crystal, system, functional, remark, result
amorphous SiO2 with 4.1 OH groups/nm², "C atom (bonded to 2 H, C and Al; one of 3 alike) of intact adsorbed AlEt3, at a coverage of 0.69/nm²", PBEsol ΔSCF on r²SCAN+rVV10 geometries, "not checked against measurements; one small patch, and a learned potential made the glass; the surface is metastable, as it has a lower form; at best metastable, as a reacted form is lower", "C 1s core-level shift vs. C bonded to 2 H, C and Al in gas-phase Al(C2H5)3 -1.01 eV"
"Ru(0001), with a quarter layer of O in hcp hollows (2×2)", "C atom (in C2H5Zn; bonded to 3 H and C) of the adsorbed product of the step ZnEt2 → ZnEt* + Et*, coverage 0.99 per nm²", PBEsol ΔSCF on r²SCAN+rVV10 geometries, not checked against measurements; the product may have lower forms; the hole is probably overscreened in this small cell, "ΔEB(C 1s) relative to C bonded to 3 H and C in ZnEt2(g), after adding the adsorbate-free surface's work function Φ -0.84 eV"
hydroxylated m-HfO2(001) slab with 7.6 bridge-bonded OH per nm² of surface, "C atom (in C9H24HfN3; bonded to 3 H and N; one of 3 alike) of the adsorbed product of the step O-H* + Hf(NEtMe)4 → O-Hf(NEtMe)3* + HNEtMe, at a coverage of 0.95/nm²", PBEsol ΔSCF on r²SCAN+rVV10 geometries, not checked against measurements; the product may have lower forms, C 1s core-electron binding energy (CEBE) relative to that of C with 3 H and one N as bonded neighbors in the free TEMAH molecule -0.68 eV
amorphous Al2O3 with 7.2 OH groups/nm², "C atom (bonded to 2 H, O and C) of intact adsorbed BuOH, at a coverage of 0.90/nm²", r²SCAN ΔSCF on r²SCAN+rVV10 geometries, "not checked against measurements; one small patch, and a learned potential made the glass; the surface is metastable, as it has a lower form", "core-level C 1s binding-energy shift (relative to C bonded to 2 H, O and C in gaseous BuOH) 0.32 eV; initial-state part of the C 1s shift (relative to C bonded to 2 H, O and C in gaseous BuOH) 1.26 eV; final-state (screening) part of the C 1s shift (relative to C bonded to 2 H, O and C in gaseous BuOH) -0.94 eV"
clean amorphous InGaZnO4 surface, "C atom (in C2H5; bonded to 3 H and C) of reacted InEt3 (split into C4H10In (on O) and C2H5 (on In)), at a coverage of 0.86/nm²", HSE06 ΔSCF on r²SCAN+rVV10 geometries, "not checked against measurements; one small patch, and a learned potential made the glass; other products may be lower", core-level C 1s binding-energy shift (relative to C bonded to 3 H and C in gaseous InEt3) 0.68 eV
"Mo(110)-(2×1)-O (θ = 1/2, 3-fold hollow sites)", "C atom (bonded to H, O and 2 C) of intact adsorbed iPrOH, at a coverage of 0.89/nm²", PBEsol ΔSCF on r²SCAN+rVV10 geometries, not checked against measurements, "core-level C 1s binding-energy shift (relative to C bonded to H, O and 2 C in gaseous iPrOH, after adding the adsorbate-free surface's work function) -0.39 eV"
p(2×2) asymmetric-dimer reconstruction of clean Si(100), "C atom (in CHO2; bonded to H and 2 O) of reacted HCOOH (split into CHO2 (on Si) and H (on Si)), at a coverage of 0.85/nm²", r²SCAN ΔSCF on r²SCAN+rVV10 geometries, "not checked against measurements; other products may be lower; less sure, as electrons probably drifted into a level that the hole pulls down", "EB(C 1s) − EB(C 1s of gaseous HCOOH, site bonded to H and 2 O) -2.72 eV; final-state (screening) part of the C 1s shift (relative to C bonded to H and 2 O in gaseous HCOOH) -3.08 eV"
"O-covered Ir(111) (0.25 ML, fcc sites, 2×2)", "C atom (bonded to O and Mo; one of 4 alike) of intact adsorbed Mo(CO)6, at a coverage of 0.98/nm²", r²SCAN ΔSCF on r²SCAN+rVV10 geometries, "not checked against measurements; partly dissociated, with a bond stretched by over 18%; at best metastable, as a reacted form is lower; a bond of the surface opens", "chemical shift ΔEb of the C 1s photoelectron line after adding the work function of the surface without adsorbates, taking C attached to O and Mo in gas-phase Mo hexacarbonyl as zero -1.55 eV; initial-state part of the C 1s shift (relative to C bonded to O and Mo in gaseous hexacarbonylmolybdenum, after adding the adsorbate-free surface's work function) 0.60 eV; final-state (screening) part of the C 1s shift (relative to C bonded to O and Mo in gaseous hexacarbonylmolybdenum, after adding the adsorbate-free surface's work function) -2.15 eV"